DFT results

In4SeS3 [Pm-3m] was studied in r²SCAN, where its density equals 5.684 g/cm³, its mean distance to the nearest neighbour equals 2.851 Å, its lattice constant a equals 5.701 Å, its mean distance from Se to its 6 nearest neighbours equals 2.851 Å and its mean distance from S to its 6 nearest neighbours equals 2.851 Å. Within GGA-PBE, a TiMoGe2Si2(100) slab [C2] (6.3 Å film) is found to have a work function of 4.33 eV. Within r²SCAN, a neutral Ge-on-Pt antisite (site 5 of 6) in Pt8Ge3Si5 [Cm] (32-atom cell) is found to have a mean outward shift of the defect site's first shell of neighbours of 0.058 Å and a largest shift of a host atom of 0.301 Å. An arsenic atom occupying a selenium lattice site in a sheet of GaSe (12.5% As) was studied in GGA-PBE (remark: doubtful), where its electron affinity equals 5.40 eV. WMo2ReSe8 [Imm2] was studied in r2SCAN+SOC, where its density of states within about 0.4 eV of the Fermi level equals 0.210 states/eV per atom. The (100) surface of YSc4N5 [C2/m] (18.8 Å film) was studied in GGA-PBE, where its surface energy equals 2.77 J/m². A neutral lead interstitial in B1 PbTe (32-atom cell, Te-rich) was studied in r²SCAN, where its defect formation energy equals 3.82 eV. Within MACE-MPA-0+D3(BJ) (machine-learned potential), a neutral oxygen-site vacancy (3-fold site) in Cs2PbO3 [Cmcm] (36-atom cell, from the pure elements) is found to have a defect formation energy of 1.58 eV.